First-principles data

Formula & System & Theory & Remark & Transition level above the valence band top at -2% biaxial strain in the (001) plane (+3/+2) [eV] \\
\hline
Ga1 N1 & W_{i} defect, most stable geometry for each charge state & HSE06 & it may have changed its form; not checked against measurements & 1.285 \\